Computed values

| formula | space group | functional | remark | enthalpy of mixing ΔH_mix from the Immm end members Pb2CdS3 and Pb2CdSe3 [meV/atom] |
|---|---|---|---|---|
| ordered Pb2CdSe2.5S0.5 | C2/m, #12 | LDA | doubtful: it includes the strain energy of another functional's geometry | 3.067 |